{"formula": "decomposition of surface-bound AlH2I to surface-bound AlHI and hydrogen adatom on Mo(110)", "xc": "r²SCAN+rVV10//rev-vdW-DF2", "remark": "the same calculation in rev-vdW-DF2 missed its lab check", "ETS relative to the gas-phase reactant [eV]": -4.06}
{"formula": "H-covered InP(110) at a coverage of 16.3 H atoms/nm², starting from the clean surface", "case": "reaction 1/2 H2(g) → H(surface), cell area 1.47 nm²", "xc": "HSE06//r²SCAN+rVV10", "remark": "r2SCAN+rVV10 missed its lab check on metals; a rebuilt layer, which a real surface needn't reach", "mean reaction energy between zero coverage and this coverage [eV]": -0.01, "mean reaction energy between 12.2 nm⁻² and this coverage [eV]": 0.10}
{"formula": "Si3N4 on the polar faces of Al0.25Ga0.75N", "case": "N atom (bonded to 3 Si at 1.74 to 1.82 Å; 1.8 Å from the defect's centre; 1.8 Å into the amorphous Si3N4 from the interface at the N face (000-1) of Al0.25Ga0.75N) at a Si dangling bond (backed by three N) (charge 0; spin moment 1 μB; 1.0 Å into the amorphous Si3N4 from the interface at the N face (000-1) of Al0.25Ga0.75N) in a stack", "xc": "PBEsol ΔSCF on HSE06 geometries", "remark": "atoms' shifts narrowly missed their lab check; one small model of the interface; the mean of any spin-split line", "XPS binding-energy shift of N 1s from the same atom's defect-free value [eV]": -0.07}
{"formula": "orthorhombic CuS", "case": "r2SCAN-optimized geometry with lattice parameters a < b < c", "xc": "hybrid DFT (HSE06)", "ballistic conductance per unit area across the (001) plane [×10¹⁵ S/m²]": 0.142, "ballistic conductance per unit area across the (100) plane [×10¹⁵ S/m²]": 0.427, "ballistic conductance per unit area across the (010) plane [×10¹⁵ S/m²]": 0.417, "ballistic conductance per unit area across the (110) plane [×10¹⁵ S/m²]": 0.418, "ballistic conductance per unit area across the (101) plane [×10¹⁵ S/m²]": 0.417, "ballistic conductance per unit area across the (011) plane [×10¹⁵ S/m²]": 0.391}
{"formula": "a-Ga2O3", "case": "O atom (bonded to 3 Ga; 3.14 Å from the defect) at an O vacancy (charge +2; the missing O was bonded to 3 Ga; nearest metals Ga at 1.9 Å, Ga at 2.1 Å, Ga at 2.3 Å, Ga at 3.0 Å and Ga at 3.1 Å)", "xc": "DFT (r2SCAN)", "remark": "such values missed their lab check; a learned potential made the glass; includes a lasting rearrangement of the glass", "¹⁷O quadrupolar coupling constant C_Q [MHz]": 6.45, "asymmetry parameter η of the electric field gradient tensor": 0.16}
{"formula": "bare (100) face of TiN", "case": "reaction [C6H13S]* + MoO2Cl2 → Cl* + [C6H13S]MoO2Cl at a full inhibitor layer of hexanethiol (bound by HexSH → C6H13S* + ½ H2; 5.6 per nm²), 1.78 nm² supercell, gas pressure 10 Pa", "xc": "transition-state theory on r²SCAN+rVV10", "remark": "not checked against measurements; from a constrained structure, not a true saddle; the top may be a constrained point on the way into the layer; with estimated vibrations", "log10 of the reaction probability at 400 °C": -17.3}
{"formula": "bixbyite In2O3", "sg": "Ia-3", "case": "S on O's site, charge +3, spin 1/2, about C1 symmetry, nucleus: O with 1 S at 1.59 Å and 2 In at 2.42 to 2.44 Å, 1.59 Å from the atom with the most spin", "xc": "r²SCAN on HSE06 geometries", "remark": "this charge is never the stable one", "eQV_zz/h at the ¹⁷O nucleus [MHz]": -9.28, "Voronoi atomic spin population ρ [electrons]": 0.204}
{"formula": "a Si dangling bond (backed by two C and one N) near the interface of nitrided SiO2 on 4H-SiC(11-20)", "case": "0.6 Å into the 4H-SiC from interface 2, total charge 0, reaction: Si• + HF → Si-F + H", "xc": "HISS", "remark": "one path at one site in one model; not checked against measurements", "energy of the initial state with respect to the neutral dangling bond plus free HF [eV]": 0.42, "ETS − E(DB⁰) − E(HF, gas) [eV]": 1.30, "EFS relative to neutral DB + HF(g) [eV]": -0.56, "reaction energy at infinite separation of reactants and products [eV]": -0.67}
{"formula": "interstitial O2 in amorphous InGaZnO_x (In:Ga:Zn = 1:1:4)", "case": "at a site beside a void where it rests at charge 0 as a triplet O2 molecule, with O bonded to Zn at 2.41 Å, and O bonded to Zn at 2.22 Å, Fermi level at the conduction band minimum, against O2 gas", "xc": "HSE06 (relaxed in HSE06)", "remark": "a learned potential made the glass; not checked against measurements, and a related check on crystals missed; without dispersion; one site in one model", "energy of formation for charge state 0 [eV]": 0.74, "energy of formation for charge state -1 [eV]": -0.17, "energy of formation for charge state -2 [eV]": -0.14}
{"formula": "gaseous SnH3Cl⁺", "case": "doublet, cation of: chlorotrihydridotin", "xc": "ωB97X-D3(BJ)", "Hirshfeld atomic charge of Sn [e]": 0.77, "minimum Hirshfeld atomic charge q(H) [e]": 0.02, "highest net charge on an individual hydrogen atom from Hirshfeld population analysis [e]": 0.07, "Hirshfeld atomic charge of Cl [e]": 0.12, "Hirshfeld spin density on Sn": 0.18, "lowest Hirshfeld atomic spin density among the H atoms": 0.01}
{"formula": "p-OSG (SiCOH) with 2 CH3 per 3 Si (cell composition Si27C18O45H54)", "case": "reaction Si-O + HF → Si-F + H-O of one molecule with one Si-O bond, one bond chosen as representative, 1.62 Å long, coordination 3 O + 1 C at the attacked Si and 2 Si at the leaving O, angle at that O 141°", "xc": "r²SCAN+rVV10", "remark": "barely checked against measurements; the glass is a bond-switching model; probably about 0.2 eV too low, to judge by coupled cluster on molecules", "barrier height ΔE‡ relative to the infinitely separated molecule and glass [eV]": 0.89, "ETS − E(lowest state of the molecule beside the bond) [eV]": 1.31}
{"formula": "reaction of HF with Si(OH)(GeH3)2(SiH3) in water to give SiF(OH)(GeH3)2 and SiH4", "case": "un-ionized molecules at 1 M in pure water, without explicit solvation", "xc": "ωB97M-V/SMD//B3LYP-D4", "remark": "checked against only a few measurements; the continuum hydrates HF too weakly", "free-energy change ΔG from reactants to products at 25 °C [kJ/mol]": -136.1, "electronic energy difference ΔEel (products minus reactants) [kJ/mol]": -128.7}
{"formula": "dissociation of adsorbed NiF2 into adsorbed NiF and F on the Ni/Si-terminated NiSi(111) surface", "xc": "harmonic transition-state theory on r²SCAN+rVV10//rev-vdW-DF2", "remark": "the same calculation in rev-vdW-DF2 missed its lab check on barriers; the saddle has no imaginary mode on a rigid slab; the surface itself rearranges; the barrier may be too low, as DFT didn't follow the whole path", "log10 of the forward rate coefficient in s⁻¹ at 200 °C": 10.6, "log10 of the forward rate coefficient in s⁻¹ at 300 °C": 10.9, "log10 of the forward rate coefficient in s⁻¹ at 400 °C": 11.2}
{"formula": "gas-phase ion-pair formation e⁻ + Rh(OMe) → Rh⁺ + OCH3⁻ + e⁻", "xc": "B2GP-PLYP-D3(BJ)//ωB97X-D3(BJ)", "remark": "not checked against measurements; an atom's spin-orbit lowering may be too small", "thermochemical threshold at 0 K [eV]": 8.38}
{"formula": "atomic Br adsorbed on Ir(111), with a quarter layer of O in fcc hollows (2×2)", "case": "coverage of 0.98 nm⁻²", "xc": "rev-vdW-DF2", "remark": "not checked against measurements", "binding energy to the surface (negative if bound) [eV]": -2.67, "E_ads (vs. ½ Br2) [eV]": -1.43}
{"formula": "O-deficient site (V_O) with 2 F added, close to the a-Al2O3/a-InGaZnO4 interface", "case": "depth in a-Al2O3 = 1.4 Å, relative to interface 2", "xc": "DFT (r2SCAN)", "remark": "one site in one model; not checked against measurements", "energy required to remove 2 F as free atoms, with the charge staying at 0 [eV]": 11.98}
{"formula": "quartz (SiO2)", "sg": "P3221", "case": "N_O–Cu_i pair, charge +2, spin 1, about C1 symmetry, nucleus: O with 2 Si at 1.59 to 1.63 Å, 2.61 Å from the atom with the most spin", "xc": "r²SCAN on HSE06 geometries", "eQV_zz/h at the ¹⁷O nucleus [MHz]": -4.67, "Voronoi atomic spin population ρ [electrons]": 0.052}
{"formula": "Hf0.5Zr0.5O2:Gd (Pca2₁, 12.5% cation-site substitution, 3.12% of O sites vacant for charge balance)", "case": "(001)-oriented film, ε = +2% (biaxial), one Hf14Zr14Gd4O62 special quasirandom structure, monodomain, x1 along the long cell axis, x3 along P referenced to fluorite", "xc": "DFT (LDA)", "remark": "not checked against measurements", "piezoelectric modulus d33,f of a laterally clamped film along the surface normal [pm/V]": -4.29}
{"formula": "amorphous Al2O3 with 7.2 OH per nm²", "case": "reaction C3H9Si* + H2 → C3H10Si + H* at a full inhibitor layer of hexamethyldisilazane (bound by SiMe3(NHSiMe3) + H* → SiC3H9* + SiC3H11N; 2.7 per nm²), 1.11 nm² cell", "xc": "HSE06-D3(BJ)//r²SCAN+rVV10", "remark": "r2SCAN+rVV10 missed its lab check on layers' densities and losses; one patch of a glass that a learned potential made; the slab has a lower form", "activation energy Ea referenced to the adsorbed state [eV]": 2.15, "transition-state energy relative to the separated reactants [eV]": 2.08, "E(adsorbed products) − E(separated reactants) [eV]": 0.98, "overall reaction energy, separated reactants to separated products [eV]": 1.39, "by-product desorption energy [eV]": 0.40}
{"formula": "an adlayer of NH on Hf/N-terminated HfN(100)", "case": "1.03 nm² cell", "xc": "rev-vdW-DF2", "remark": "not checked against measurements; at best metastable in rev-vdW-DF2; the program warned about an electronic state; may be far too high, as forms that rebuild the surface were set aside", "mean reaction energy per adsorbate for forming the adlayer from NH3(g) and H2(g), at 5.8 nm⁻² [eV]": -0.17}
{"formula": "freestanding Hf0.5Zr0.5O2 membrane with (101) faces and 6 cation layers, derived from the tetragonal P42/nmc polymorph", "case": "indexed on a 3.6 × 3.6 × 5.2 Å cell, Hf and Zr in alternate planes, bare, doped with 1 Ge for Hf per 45 Å² cell, dopants in the middle layers", "xc": "r²SCAN+rVV10", "remark": "not checked against measurements", "effective coordination number averaged over Ge sites": 4.0, "average nearest-neighbor bond length of Ge [Å]": 1.805, "average Bader charge of Ge [e]": 2.46, "average change in bond vectors far from the dopants [Å]": 0.10}
{"formula": "the reaction MoO(OH)N* → MoO2N* + H* on Mo/N-terminated β-Mo2N(001)", "xc": "r²SCAN+rVV10//rev-vdW-DF2", "remark": "this method puts whole depositions too far uphill", "reaction energy with each species adsorbed separately [eV]": -0.40}
{"formula": "(111) surface of silicon with one H atop every top-layer Si atom", "case": "etch step (*Si)SiH(OH)2 + H(g) → *Si• + SiH2(OH)2(g) (H• breaking the last Si-Si back bond), cell area 1.15 nm²", "xc": "RPBE//r²SCAN+rVV10", "remark": "not checked against measurements", "overall reaction energy, separated reactants to separated products [eV]": -1.42, "energy of the adsorbed products relative to the separated reactants, before desorption [eV]": -1.28, "E_des of the gaseous product [eV]": -0.14}
{"formula": "oxygen vacancy near the a-SiO2/a-InGaZnO4 interface", "case": "5.9 Å into the amorphous SiO2 from interface 2, total charge +1, reaction: Si-H-Si → Si-Si + H on a nearby anion", "xc": "hybrid DFT (HSE06)", "remark": "one path at one site in one model; not checked against measurements", "activation energy of the forward reaction [eV]": 2.22, "reverse activation energy [eV]": 1.92, "reaction energy, ΔE [eV]": 0.30}